Task: estimate the r2SCAN+rVV10 result for chalcopyrite SnMgAs2.
Answer: LTC in the direction of easiest heat flow at 300 K from the phonon Boltzmann equation at the r2SCAN level 13.43 W/(m K) and κ_L enhancement of the isotopically pure crystal over natural abundance at 300 K in r2SCAN with van der Waals interactions 1.96 %

Q: What does DFT-r2SCAN give for Ir2Ac5O12 (No. 12)?
A: The max. atomic moment is 0.60 μB, the magnetization is 0.00 T and the energy of the lowest non-ferromagnetic order relative to the ferromagnetic state is -28 meV per magnetic atom.

Task: estimate the r2SCAN+rVV10 result for BiLaCaSrO6 (No. 4).
Answer: bulk modulus B 123 GPa

Q: What does DFT-r2SCAN give for Li2Si (No. 166)?
A: The volume per atom is 16.8 Å3/atom.

Q: What does AMSET without the carriers' screening of phonons (r2SCAN's bands fitted to HSE06's, with spin-orbit coupling) give for SrGeSe2 (No. 14) (temperature: 600, bands: hse06, carriers: electrons, doping: 19)?
A: The AMSET-predicted Seebeck coefficient α at 600 K for 10¹⁹ cm⁻³ electron doping is -392 μV/K, the AMSET power factor at 600 K and optimal electron doping is 8.8 μW/(cm K²), the maximum n-type power factor along the best axis at 600 K (AMSET) is 13.8 μW/(cm K²), the AMSET n-type PF_best/PF_worst at 600 K and the optimal doping for the best axis is 2.1 and the ZT at optimal n-type doping (T = 600 K, assumed κ_L) is 0.33.

Task: estimate the DFT-r2SCAN result for ZnCa4O5 (No. 79).
Answer: volumetric mass density 3.90 g/cm^3, energy relative to competing phases 61 meV per atom and cohesive energy 5.24 eV atom⁻¹

Task: estimate the HSEsol result for MoSn2O6 (No. 136).
Answer: computed band gap 1.81 eV

Task: estimate the DFT-r2SCAN result for TiTa6Nb2 (P-3m1).
Answer: formation energy 0.02 eV atom⁻¹

Task: estimate the r2SCAN+rVV10 result for the chalcopyrite GaInP2(110) surface (No. 122).
Answer: ionization potential (IP) 5.50 eV

Q: What does r2SCAN+rVV10, with independent particles give for Sn4Ti6Ho (No. 166)?
A: The k_film(365 nm) is 2.18 and the n_film(365 nm) is 2.72.

Task: estimate the DFT-r2SCAN result for Pt2LaCa (No. 38).
Answer: net magnetic moment μ 0.00 μB/atom

Task: estimate the DFT-PBEsol result for MoTaN (No. 129).
Answer: volumetric mass density 13.27 g/cm^3, energy relative to competing phases 1 meV per atom and DOS(E_F) 0.24 per eV per atom